First-principles data

| Formula | Symmetry | Case | Method | Remark | Result |
|---|---|---|---|---|---|
| ZnPtRhSc | F4̄3m | neutral vacancy on the Pt sublattice (VPt), relative to the pure elements, supercell of 32 atoms | PET-OMAD-S (machine-learned potential) | - | formation enthalpy 1.94 eV |
| MgScZnIn | F-43m | - | HSE | - | electronic DOS in a window of about ±0.4 eV centered on the Fermi energy 0.338 states/eV per atom |
| InPbCsBr₄Cl₂ | C2 | - | GGA-PBEsol | - | hole effective mass (harmonic mean over directions) 4.532 m_e; ΔH_mix relative to CsPbInCl₆ (P312) and CsPbInBr₆ (P312) -0.625 meV/atom |
| AlB2-type scandium diboride | P6/mmm | - | TM | - | electronic DOS in a window of about ±0.4 eV centered on the Fermi energy 0.294 states/eV per atom |
| Sn₃Cu₁₀ | P6₃/m | - | r2SCAN+rVV10 | - | electronic DOS in a window of about ±0.4 eV centered on the Fermi energy 0.211 states/eV per atom |
| Cu2CdSiS2Se2 | Fmm2 | - | r2SCAN+SOC | doubtful: it includes the strain energy of another functional's geometry | ΔH_f -0.56 eV atom⁻¹ |
| ZnCa₄Sr₃(110) surface | P4/mmm | 11.0 Å thick layer | r²SCAN | - | calculated bandgap energy 0.00 eV |
| BiPt₁₂Mg₃ | P4/mmm | Pt-site Ni (NiPt) (site 3 of 5), site fraction 1/24 | r²SCAN | - | ΔE_sub 0.44 eV |
| Mo₅Ta₇ | Cmmm | Ta-site Zr (ZrTa) (next to 8 Ta), site fraction 1/14 | HSE | - | electronic DOS in a window of about ±0.4 eV centered on the Fermi energy 0.710 states/eV per atom |
| Ge3Si5C6 | P1 | B substituting for C (site 6 of 6), 1 in 12 | GGA-PBEsol | - | electronic DOS in a window of about ±0.4 eV centered on the Fermi energy 0.046 states/eV per atom |
| Ir₂La₃ | R3̄ | La-site Ba (BaLa) (14-fold site), site fraction 1/18 | r²SCAN | - | electronic DOS in a window of about ±0.4 eV centered on the Fermi energy 0.739 states/eV per atom |
| SrRaBr₄ | R3̄m | Sr-site Y (YSr), site fraction 1/4 | r²SCAN | - | ΔE_sub 2.76 eV |